DFT results

| formula | space group | case | method | remark | result |
|---|---|---|---|---|---|
| SiO2 on the polar faces of GaN | - | Ga atom (bonded to 2 N at 1.89 to 1.95 Å and 2 O at 1.96 to 2.00 Å; 2.0 Å from the defect's centre; 0.8 Å into the GaN from the interface at the Ga face (0001) of GaN) at an N vacancy (charge +1; 1.3 Å into the GaN from the interface at the Ga face (0001) of GaN) in a stack | HSE06 ΔSCF | atoms' shifts narrowly missed their lab check; one small model of the interface; atoms move off their sites | core-level Ga 2p binding-energy shift (relative to the mean line inside the GaN without the defect) 1.51 eV |
| HF2⁻-mediated Zr–O bond scission in the ZrO2 model cluster Zr(OH)3-OZr(OH)3 in water | - | +3 explicit H₂O, c(etchant) = 1 mol/L, metal first coordinates the entering group, alternative to the most favorable path found | ωB97M-V/C-PCM//B3LYP-D4 | this method missed its lab check; the metal has fewer neighbors than in many solids, so may react far more easily than its film; the metal may hold too few waters; ωB97M-V's barriers on metals are below measured ones; forms with a further bridge, which can be much lower, were left out | Gibbs energy barrier at 25 °C (largest rise from the reactants or any minimum reached first) 44.7 kJ/mol |
| O interstitial defect in a low-density amorphous InGaZnO4 network (4.75 g cm⁻³) | - | mean across sites | HSE06 + transition-state theory with r2SCAN prefactors | a learned potential made the glass; not checked against measurements; a lower hop is often missed | log10 of the lowest-barrier hop's rate per second (charge -2, the spare oxide ion moves on, at 100 °C) 3.0; log10 of the lowest-barrier hop's rate per second (charge -2, the spare oxide ion moves on, at 250 °C) 5.9; log10 of the lowest-barrier hop's rate per second (charge -2, the spare oxide ion moves on, at 400 °C) 7.5 |
| oxalic-acid wet-etch step cleaving the Ta-O bond of TaO(OH)2-OTaO(OH)2, a cluster representing Ta2O5, in water | - | explicit solvation by 3 further H2O, 1 mol dm⁻³ etchant, mechanism in which the metal first coordinates the new ligand | LC-ωPBE-D3(BJ)/SMD//B3LYP-D4 | this method missed its lab check; includes the metal's uptake of water; the metal may hold too few waters; forms with a further bridge, which can be much lower, were left out | Gibbs energy of the third intermediate relative to the separated reactants (with the bond whole and a new group other than water on the metal, 25 °C) -130.3 kJ/mol; Gibbs energy of the fourth transition state relative to the separated reactants (Ta-O breaks, 25 °C) -90.5 kJ/mol; Gibbs energy of the product complex relative to the separated reactants (25 °C) -122.2 kJ/mol |
| the aqueous cleavage of the Ge-Si bond of GeH(OH)2-SiH3 (a cluster model of SiGe) by water (helped by NH3) | - | 3 further explicit waters, etchant at 1 mol/L, associative path | r2SCAN-D4/SMD//B3LYP-D4 | this method missed its lab check; ωB97M-V's barriers for Ge and SiGe are far above those from measured etch rates | Gibbs energy barrier at 25 °C (largest rise from the reactants or any minimum reached first) 113.2 kJ/mol; log10 of the Eyring rate per bond in s⁻¹ (25 °C, 1 mol/L of etchant) -7.0 |
| alpha-quartz silica | - | substitutional Mg on the Si site adjacent to Li at an interstitial site, charge 0, spin 1/2, about C1 symmetry, nucleus: O with 2 Si at 1.60 to 1.63 Å, 2.53 Å from the atom with the most spin | HSE06 | - | net p spin on the atom (in its PAW sphere) 0.046 electrons |
| molybdenum | Im-3m, #229 | decohesion at a (100) layer of tungsten atoms substituting for molybdenum, 1 W per 4 primitive in-plane unit cells (planar density 2.52 × 10¹⁴ cm⁻²), electrically neutral cell, fracture plane between layers initially 1.58 Å apart | r2SCAN+rVV10 on r2SCAN geometries | not checked against measurements; r2SCAN probably overstates the clean faces' magnetism | change in the rigid work of separation per W atom (from the pure crystal's) 0.55 eV; peak traction (in rigid separation, estimated at r2SCAN's peak opening) 46.0 GPa; relative change in the peak traction (from the pure crystal's, estimated at r2SCAN's peak opening) 3.1 % |
| pristine TiN(100) | - | Si atom (bonded to 2 F, and to N of the surface) of intact adsorbed SiF2, at a coverage of 0.86/nm² | RPBE ΔSCF on r2SCAN+rVV10 geometries | not checked against measurements | core-level Si 2p3/2 binding-energy shift (relative to Si bonded to 2 F in gaseous SiF2, after adding the adsorbate-free surface's work function) -6.07 eV |
| MoTe2 (2H polytype, P63/mmc) containing 5.4×10²⁰ S atoms per cm³ on 2.08% of its Te lattice sites | - | layered bulk, neutral dopants in a periodic supercell, undoped r2SCAN+rVV10 lattice parameters, without SOC | TASK on r2SCAN+rVV10 geometries | not checked against measurements | dopant scattering potential for electrons (rms matrix element times cell volume, between states 0.59 Å⁻¹ apart and 0.02 eV from the band edge) 9 eV Å³ |
| ruthenium | Fm-3m, #225 | under isotropic tensile stress | r²SCAN | run without spin, though a magnetic state lies lower at the highest stress; past the first instability in r2SCAN | hydrostatic tensile stress (at 16% mean linear strain) 48.3 GPa; hydrostatic tensile stress (at 18% mean linear strain) 47.0 GPa |
| monoclinic hafnia | - | substitutional N on the O site adjacent to Cu at an interstitial site, charge +1, spin 1/2, on the O site with 3 Hf at a mean 2.08 Å, about C1 symmetry, nucleus: Hf with 6 O at 2.03 to 2.31 Å and 1 N at 2.09 Å, 3.19 Å from the atom with the most spin | HSE06 | hardly checked against measurements for such a metal; the isotropic part lacks core polarization | principal ¹⁷⁷Hf hyperfine value (smallest in size) -4.60 MHz; principal ¹⁷⁷Hf hyperfine value (middle in size) -5.41 MHz; principal ¹⁷⁷Hf hyperfine value (largest in size) -5.68 MHz |
| Si2N2O on Si(001) | - | Si dangling bond (backed by three Si, a centre of the Pb family) with added OH near the interface, 0.9 Å into the Si from interface 1 | HISS | one site in one model; the site was built around H, so may be tight; a lower structure may be missing; its depth differs with its charge; not checked against measurements | binding energy (positive if bound) relative to a free OH radical (charge 0 before and after) 4.24 eV; binding energy (positive if bound) relative to a free OH radical (Fermi level at the VBM of Si) 4.05 eV; binding energy (positive if bound) relative to a free OH radical (Fermi level at mid-gap of Si) 4.24 eV; binding energy (positive if bound) relative to a free OH radical (Fermi level at the CBM of Si) 4.23 eV |
| amorphous Ta2O5 with 4.7 OH per nm² | - | Zr atom (in C9H24N3Zr; bonded to 3 N, and to 2 O of the surface) of the adsorbed product of the step O-H* + Zr(NEtMe)4 → O-Zr(NEtMe)3* + HNEtMe, coverage 0.79 per nm² | r2SCAN ΔSCF on r2SCAN+rVV10 geometries | not checked against measurements; one small patch, and a learned potential made the glass; the surface is metastable, as it has a lower form; the product may have lower forms; less sure for a transition metal in a compound | core-level Zr 3d5/2 binding-energy shift (relative to Zr bonded to 4 N in gaseous Zr(NEtMe)4) 0.16 eV; initial-state part of the Zr 3d5/2 shift (relative to Zr bonded to 4 N in gaseous Zr(NEtMe)4) 0.93 eV; final-state (screening) part of the Zr 3d5/2 shift (relative to Zr bonded to 4 N in gaseous Zr(NEtMe)4) -0.77 eV |
| reaction Ni(CH2CHCH2)(Cp)* → Ni(Cp)* + CH2CHCH2* on Si-terminated NiSi2(111) precovered with 5.2 H per nm² | - | surface cell area 1.15 nm² | optB88-vdW//rev-vdW-DF2 | the same calculation in rev-vdW-DF2 missed its lab check on clean surfaces' barriers; the layer rearranges into a higher form than its reference, and a lower one may exist; DFT didn't follow the whole path | activation barrier from the adsorbed reactant 0.48 eV; energy of the transition state relative to the gas-phase reactant -1.18 eV; energy of the transition state less that on the clean surface, both relative to the gas 0.41 eV |
| interstitial H in amorphous In-Sn-Zn oxide (In:Sn:Zn = 1:1:1) | - | 150-atom sample no. 2 | HSE06 | a learned potential made the glass; not checked against measurements; the RPA puts such levels lower in energy | transition level below conduction band (+1/-1, between each charge's most stable site, counting only the hydride at -1) -1.25 eV; transition level below conduction band (+1/-1, between each charge's most stable site) -0.74 eV |
| 4H-SiC | P63mc | Cl on C's site next to N on C's site, 4H polytype, charge +1, spin 1/2, on the hexagonal site of C and the hexagonal site of C, about C1 symmetry, nucleus: Si with 3 C at 1.83 Å, 1 Cl at 2.43 Å and 2 Si at 2.64 Å, with the most spin | PBEsol on HSE06 geometries | the isotropic part lacks core polarization | isotropic ²⁹Si hyperfine coupling a -66.6 MHz; axial ²⁹Si hyperfine coupling b (A∥ = a + 2b) -36.9 MHz |
| decomposition of surface-bound CH3CH2I to surface-bound C2H5 and I on Rh(111) with 3.0 coadsorbed CH2CHCH2 per nm² | - | surface cell area 1.01 nm² | harmonic transition-state theory on RPBE//rev-vdW-DF2 | any barrier to entering the layer is left out | log10 of the reaction probability per collision from the gas (300 °C, if the layer doesn't block it) -14.0 |
| diamond-cubic germanium | Fd-3m, #227 | Ga–vacancy pair, at the measured lattice, charge -2, spin 1/2, about Cs symmetry, nucleus: Ga with 3 Ge at 2.43 Å, part of the defect, 3.73 Å from the atom with the most spin | r2SCAN on HSE06 geometries | probably depends on the cell's size; sensitive to the k-mesh; the isotropic part lacks core polarization; in a test radical the isotropic part was over 25% off the all-electron value | isotropic ⁶⁹Ga hyperfine coupling a -11.7 MHz; axial ⁶⁹Ga hyperfine coupling b (A∥ = a + 2b) 2.42 MHz |
| oxygen vacancy in amorphous tin–zinc oxide (Sn:Zn atomic ratio 1:1) | - | averaged over sites, Fermi level at EC, chemical potential from ½O2 | DD-PBE0 | a learned potential made the glass; not checked against measurements | formation energy (charge +2) 3.88 eV |
| decomposition of adsorbed Co(CH2CHCH2)(CO)2 to adsorbed Co(CO)2 and adsorbed CH2CHCH2 on Co/Si-terminated CoSi2(110) | - | - | r2SCAN+rVV10//rev-vdW-DF2 | this method puts whole depositions too far uphill | reaction energy (each species adsorbed separately) -0.36 eV |
| the aqueous cleavage of the Si-O bond of Si(OH)3-OH by H3PO4 | - | 2 further explicit waters, etchant at 1 mol/L, an alternative to the lowest path found, associative path | ωB97M-V/C-PCM//B3LYP-D4 | this method missed its lab check | Gibbs energy barrier at 25 °C (largest rise from the reactants or any minimum reached first) 50.4 kJ/mol |
| an O vacancy with 2 N in place of 2 O beside it near the interface of amorphous Al2O3 on amorphous SiO2 | - | 0.6 Å into the amorphous Al2O3 from interface 1 | HSE06 | one site in one model | net spin moment (charge state 0) 0.00 μB |
| alpha-aluminum oxide | - | substitutional Ta on the Al site, net spin moment: 1 μB for charge -3, 0 μB for charge -4, metastable defect configuration for charge -4 | DD-r2SCAN | one charge is never the lowest (negative U); such values missed their lab check | relaxation energy (charge -3, from the geometry of charge -4) 1.28 eV; Huang Rhys factor (charge -3, from the geometry of charge -4) 25; effective phonon energy (charge -3, along the -3/-4 configuration coordinate) 42 meV; relaxation energy (charge -4, from the geometry of charge -3) 1.22 eV; Huang Rhys factor (charge -4, from the geometry of charge -3) 24; effective phonon energy (charge -4, along the -3/-4 configuration coordinate) 41 meV |
| amorphous In-Ga-Zn oxide (In:Ga:Zn = 2:1:1) | - | nearest metal to an H on metal at an O vacancy holding one H (charge -1; with two electrons trapped on metals) | LAK ΔSCF on r2SCAN geometries | not checked against measurements; a learned potential made the glass; most sites may ionize in a larger cell; some sites include a lasting rearrangement of the glass; most sites are probably less stable than at charge +1 | scatter (1σ) of the core-level In 3d binding-energy shift (over 10 sites where that is In) 0.20 eV; scatter (1σ) of the core-level Zn 2p binding-energy shift (over 13 sites where that is Zn) 0.29 eV |